Calculated properties

When monoclinic TaNbV$_2$O$_{10}$ (tantalum niobium vanadium oxide) (space group Pm, no. 6) is calculated with r2SCAN, the mean Nb–neighbor distance (5 nearest neighbors) is 1.931 Å.
We ran r2SCAN on triclinic TaNbO$_5$ (tantalum niobium oxide) (space group P1, no. 1) and found that its mean Nb–neighbor distance (5 nearest neighbors) is 1.978 Å.
We ran r2SCAN on monoclinic TaNb$_3$O$_{10}$ (tantalum niobium oxide) (space group Pm, no. 6) and found that its mean Nb–neighbor distance (5 nearest neighbors) is 1.927 Å.
We ran r2SCAN on triclinic Ta$_5$NbO$_{15}$ (tantalum niobium oxide) (space group P1, no. 1) and found that its mean Nb–neighbor distance (5 nearest neighbors) is 1.981 Å.